Calculated properties

[r2SCAN] YPt6Al intermetallic (P4/mmm): unscreened Drude plasma energy = 4.28 eV, minimum unscreened plasma energy over polarizations = 4.02 eV, solar-weighted absorptance of an optically thick sample = 42 %, T_lum (film thickness 10 nm) = 16 %, width of the energy range where the principal components of Re ε differ in sign = 0.00 eV, mean imaginary dielectric constant ε₂ due to interband transitions at wavelengths of 800 to 2500 nm = 31
[r2SCAN] Hf5CrSb2 (I4/mcm): magnetic moment = 0.00 Bohr magnetons per atom
[r2SCAN] Th6C3N2H (C2/m): real part of the dielectric function at 633 nm = 1.7, ε2 at 633 nm = 7.3
[r2SCAN] La4IrPtAg2 intermetallic (P2/m): unscreened Drude plasma energy = 3.39 eV, minimum unscreened plasma energy over polarizations = 3.21 eV, lowest-energy plasmon = 10.75 eV, plasmonic quality factor −ε1/ε2 at 633 nm = 0.96, solar-weighted absorptance of an optically thick sample = 41 %, T_lum (film thickness 10 nm) = 46 %
[r2SCAN+rVV10] C3H9ClN4O7 (P-1): ΔE_hull = 550 meV/atom, cohesive energy = 3.90 eV per atom, mass per unit volume = 1.80 g/cm3
[r2SCAN] FeZn3 intermetallic (Pm-3m): unscreened Drude plasma energy = 6.96 eV, lowest-energy plasmon = 14.28 eV, solar-weighted absorptance of an optically thick sample = 40 %, T_lum (film thickness 10 nm) = 27 %, mean imaginary dielectric constant ε₂ due to interband transitions at wavelengths of 800 to 2500 nm = 8.1
[r2SCAN+U shifted to the HSE06 gap] alpha-MnB2O4: refractive index n at 31° from [100] (λ = 589 nm) = 1.76, refractive index along the b axis at 589 nm = 1.77, refractive index (589 nm, 35° from c) = 1.79
[r2SCAN+rVV10] ordered Sn0.5Ge0.5S2 (C2/m): calculated direct gap Eg^dir = 1.38 eV, calculated electronic band gap Eg with SOC included = 1.25 eV
[r2SCAN] potassium niobium oxide (K3Nb8O21) (P63/mcm): K 3p PDOS per atom integrated over occupied states = 6.0, EF-referenced center of mass of the occupied K 3p partial DOS = -14.30 eV, Nb 4d PDOS per atom integrated over occupied states = 2.5, EF-referenced center of mass of the occupied Nb 4d partial DOS = -6.62 eV, O 2p PDOS per atom integrated over occupied states = 4.9, EF-referenced center of mass of the occupied O 2p partial DOS = -5.35 eV
[r2SCAN] Ag2Au3 intermetallic (P-1): Bader volume averaged over Ag sites = 15.8 Å3, Bader volume averaged over Au sites = 18.5 Å3
[r2SCAN] Tb2O2S (P-3m1): Bader volume averaged over Tb sites = 14.5 Å3, Bader volume averaged over O sites = 13.9 Å3, Bader volume averaged over S sites = 26.4 Å3
[r2SCAN] Mg5Al2Sn (I4/mcm): N(EF) with SOC = 0.45 per eV per atom
[r2SCAN] Hf3PdPt2Zn2Al (Amm2): unscreened Drude plasma energy = 3.88 eV, minimum unscreened plasma energy over polarizations = 2.14 eV, lowest-energy plasmon = 15.26 eV, solar-weighted absorptance of an optically thick sample = 45 %, T_lum (film thickness 10 nm) = 17 %, width of the energy range where the principal components of Re ε differ in sign = 0.00 eV
[r2SCAN] Sr2ZrO2S2 (I4/mmm): ΔE_hull = 79 meV/atom, cohesive energy = 5.91 eV per atom, mass per unit volume = 4.44 g/cm3
[r2SCAN] Y4MgAu (F-43m): site-resolved magnetic moment (Mg) = 0.04 μB
[r2SCAN] AgAu5 intermetallic (Cm): Bader volume averaged over Ag sites = 15.5 Å3, Bader volume averaged over Au sites = 17.9 Å3